Calculations on AlB5N6 (P-62m) (+3% uniaxial strain along [1-100], other dimensions held) with HSE06@PBE yield a calculated band-gap energy of 5.10 eV.

Calculations on FeAl2 (I4/mmm) (on the lattice of RuAl2) with LDA (VWN)+SOC yield an average Fermi velocity of 1.852 10⁵ m/s.

With DFT-PBE, we obtain for trigonal Zn2CdSe3 (P3m1) (+1.5% [11-20] uniaxial strain) a reciprocal of the direction-averaged inverse hole effective mass of 0.247 m_0, an E_strain of 0.991 meV/atom and a uniaxial stress σ (positive in tension) of 0.821 GPa.

With DFT-PBE, we obtain for tetragonal ordered Hf0.5Zr0.5O2 (P-4m2) (ε_biax = -0.5% in the (110) plane) a calculated band-gap energy of 4.24 eV.

With PBE+D3(BJ), we obtain for trigonal ordered WS0.75Se1.25 (P3m1) (ε_biax = -2% in the (0001) plane) a calculated band-gap energy of 0.78 eV.

Calculations on orthorhombic Ta7ZrSi8 (Pmmm) with DFT-PBEsol yield a formation energy per atom of -0.34 eV/atom.

With GW (G0W0@PBE), we obtain for cubic perovskite MgAgF3 a calculated band-gap energy of 5.06 eV.

Calculations on orthorhombic PdPtFe2 (Pmm2) with DFT-PBEsol yield a formation energy per atom of -0.11 eV/atom.

Calculations on Mo (Im-3m) with DFT-PBE yield a bulk elastic modulus of 260 GPa. In the lab, it shows a bulk modulus of 272.5 GPa (bcc).

With DFT-PBEsol, we obtain for 21R-silicon carbide (+3% [1-100] uniaxial strain) a reciprocal of the direction-averaged inverse hole effective mass of 0.558 m_0, an E_strain of 13.01 meV/atom and a uniaxial stress σ (positive in tension) of 13.38 GPa. When unstrained SiC (4H, P63mc) is measured, the hole mass is 1 m_e (300 K).

With MACE-MPA-0 (machine-learned potential), we obtain for TiWCo4 (F-43m) a V/N of 12.2 Å³/atom.

With PET-OMat-S (machine-learned potential), we obtain for a 2D sheet of molybdenum ditelluride (in-plane strain: +2%, biaxial) (remark: without LO-TO splitting) a maximum zone-center phonon frequency (no LO-TO splitting) of 285 cm^-1.

With DFT (LDA), we obtain for mackinawite (ferrous sulfide) (P4/nmm) an electronic DOS in a window of about ±0.2 eV centered on the Fermi energy of 0.513 states/eV per atom and an average Fermi velocity of 3.216 10⁵ m/s.

Calculations on rhombohedral WNb (R-3m) with DFT (r2SCAN) yield a formation energy per atom of 0.39 eV/atom.

With DFT-PBE, we obtain for silicon-XII a ΔE vs. the cubic diamond phase of 160.4 meV/atom.

With DFT-PBEsol, we obtain for monoclinic PtIrMo4Nb2 (Pm) (remark: doubtful: it includes the strain energy of another functional's geometry) a formation energy per atom of -0.22 eV/atom.

Calculations on monoclinic ordered Mg0.375Cd0.125Hg0.5O (Pm) with MACE-MPA-0 (machine-learned potential) yield a formation energy per atom of -1.29 eV/atom.

Calculations on trigonal MnCrAs2 (P-3m1) with SevenNet-l3i5 (machine-learned potential) yield a minimum optical phonon frequency ω_min at the Γ point (imaginary modes negative) of 118.0 cm^-1.

Calculations on Al2AsSb (P3m1) with DFT (r2SCAN) yield a calculated minimum direct band gap of 0.788 eV.

With DFT (r2SCAN), we obtain for InAlN2 (Cm) (+1.2% uniaxial strain along [010]) a reciprocal of the direction-averaged inverse hole effective mass of 0.527 m_0, an E_strain of 1.337 meV/atom and a uniaxial stress σ (positive in tension) of 2.745 GPa.

With DFT-PBEsol, we obtain for rhombohedral Co3LaB4O12 (R32) an average electron effective mass of 1.75 m_0.

Calculations on MgSc4CdAl2 (R-3m) with PET-OMat-S (machine-learned potential) yield a V/N of 20.9 Å³/atom.

With DFT-PBEsol, we obtain for monoclinic Al2Ni3Ti3 (Pm) (+2% [001] uniaxial strain) an electronic DOS in a window of about ±0.2 eV centered on the Fermi energy of 0.879 states/eV per atom, an E_strain of 3.306 meV/atom and a uniaxial stress σ (positive in tension) of 3.868 GPa.

With DFT (r2SCAN), we obtain for rhombohedral NbTa2N3 (R32) (ε_biax = -1.6% in the (10-10) plane) an E_strain of 14.31 meV/atom and a direction-averaged in-plane stress σ_ip (positive for tension) of -13.42 GPa.